Computed values

| Compound | Case | Method | Effective coordination number of Nd | Mean bond length of Nd [Å] | Effective coordination number of Zr | Mean bond length of Zr [Å] | Effective coordination number of O | Mean bond length of O [Å] |
|---|---|---|---|---|---|---|---|---|
| polar orthorhombic ZrO2 (space group 29) with cation-site Nd at 6.25% and compensating O vacancies on 1.56% of the O sublattice | in-plane lattice fixed to the polar phase's (111) plane at -2% biaxial strain, most stable orientation of this phase, one Zr30Nd2O63 special quasirandom structure | r²SCAN+rVV10 | 6.9 | 2.360 | 6.6 | 2.130 | 3.3 | 2.135 |